DFT results

Task: estimate the DFT (PBE) result for AsC4La4P3Zn8 [I4mm, No. 107].
Answer: volume 19 Å³ per atom

Task: estimate the r2SCAN meta-GGA result for Sc2O3 [Pbcn].
Answer: density 4.019 g/cm³, mean distance to the nearest neighbour 2.073 Å, lattice constant a 7.758 Å, lattice constant b 5.346 Å, lattice constant c 5.496 Å and mean distance from Sc to its 6 nearest neighbours 2.140 Å
Experimentally, Sc2O3 (body-centred cubic, Ia-3) has a density of 3.864 g/cm³.